DFT results

Formula	Space group	System	Functional	Theoretical band gap [eV]
CsPdBr₃	C2/c, no. 15	-	DFT (r2SCAN)	1.17
Li₂OsCl₆	R3̄, no. 148	ultrathin sheet, 2 ML	r2SCAN+rVV10	0.00